a Cu3Zn(10-10) slab (P6_3/mmc) (8.8 Å slab) was studied in AM05, where its work function equals 4.32 eV. Within DFT (PBEsol), a neutral I-on-Na antisite (site 1 of 2) in RbNa4I5 (C2/m) (30-atom cell, from the pure elements) is found to have a defect formation energy of 2.72 eV. Within rVV10, an isolated sheet of HfNbS2Te2 (P2/m) (layer count 2) is found to have a calculated band gap of 0.00 eV. Within SG4, the (001) surface of TaNiB (Cmcm) (7.6 Å film) (remark: doubtful) is found to have a density of states within about 0.2 eV of the Fermi level of 0.638 states/eV per atom. A neutral Ga vacancy (site 3 of 4) in YCu4Ga8 (C2/m) (26-atom cell) was studied in HSE06 hybrid DFT, where its density of states within about 0.4 eV of the Fermi level equals 0.247 states/eV per atom. HfNbCoGe2 (C2/m) was studied in DFT (PBEsol), where its calculated band gap equals 0.00 eV. Within r2SCAN meta-GGA, a SrYPt2P2(11-20) slab (P-3m1) (4.1 Å slab) is found to have a surface energy of 1.26 J/m². Cd substituting for Ga (site 4 of 6) in Ga3P2As (P3m1) (1 in 18) was studied in DFT (PBEsol), where its substitution energy equals 1.14 eV. When undoped GeBi4Te7 (P-3m1) is measured, the band gap is 0.21 eV (electrical resistivity). Within rVV10, an Y substitutional on Bi (site 2 of 2) in GeBi4Te7 (P-3m1) (1 out of 16) is found to have a calculated widest gap near the Fermi level of 0.553 eV and a calculated gap between filled and empty levels of 0.553 eV. Within DFT (PBEsol), a neutral missing Ca atom (next to 2 Au, 6 Ca and 6 Pt) in Ca6Pt5Au (Immm) (24-atom cell, chemical potentials of the pure elements) is found to have a defect formation energy of 2.51 eV. A neutral missing Ba atom in Ba2Au4GaGe3 (P-4m2) (30-atom supercell) was studied in HSE06 hybrid DFT (remark: doubtful: the average over energy may be far from the value at the Fermi level itself, and can even change the other way), where its density of states within about 0.4 eV of the Fermi level equals 0.416 states/eV per atom. Within HSE12s, a MgCdTe2(1 1 0) slab (Pmc2_1) (4.0 Å slab) is found to have a calculated smallest direct gap of 3.134 eV. Within PET-OMAD-S (machine-learned potential), Mg2RuGa (P6_3/mmc) is found to have an energy of formation of -0.19 eV per atom. Within BEEF-vdW, an In substitutional on Ga (site 2 of 2) in Ti12ZnGa3 (P4/mmm) (1 out of 6) is found to have a density of states within about 0.4 eV of the Fermi level of 1.197 states/eV per atom. Within optB88-vdW, an isolated sheet of LuSbI6 (C2) (1 monolayer) (remark: doubtful: it includes the strain energy of another functional's geometry) is found to have an energy of formation of -1.19 eV per atom. Within PET-OMAD-S (machine-learned potential), PtAu4Ag (Cmc2_1) is found to have a lowest optical phonon at the zone centre (negative if imaginary) of 36.30 cm⁻¹. A neutral missing B atom (next to 1 As, 2 P and 1 Sb) in B4PAs2Sb (Cm) (48-atom cell, chemical potentials of the pure elements) was studied in OFR2 (remark: doubtful: it includes the strain energy of another functional's geometry), where its defect formation energy equals 2.18 eV. Within optB88-vdW, Ba2AuSn3 (Fmmm) is found to have a density of states within about 0.4 eV of the Fermi level of 0.410 states/eV per atom. A neutral La antisite on the Al site (4-fold site) in LaPd2Al2 (P4/nmm) (30-atom cell, chemical potentials of the pure elements) was studied in BEEF-vdW (remark: doubtful: it includes the strain energy of another functional's geometry), where its defect formation energy equals 1.51 eV. A Pt substitutional on Au in BaAu3Ga2 (P6/mmm) (1 out of 18) was studied in HSEsol, where its density of states within about 0.4 eV of the Fermi level equals 0.370 states/eV per atom. InAl3AsSb3 (P1) was studied in HSE06 hybrid DFT, where its calculated widest gap near the Fermi level equals 0.985 eV and its calculated gap between filled and empty levels equals 0.985 eV. a BaZn(11-20) slab (P6_3/mmc) (11.5 Å slab) was studied in r2SCAN meta-GGA, where its surface energy equals 0.52 J/m². A neutral Li interstitial in BeCdGe2As4 (I-4) (32-atom cell) was studied in r2SCAN meta-GGA, where its largest shift of a host atom equals 0.144 Å. Within DFT (PBEsol), a neutral Co antisite on the Zn site in CoZnSnO4 (Imma) (28-atom supercell) is found to have a mean outward shift of the defect site's first shell of neighbours of -0.027 Å and a largest shift of a host atom of 0.108 Å.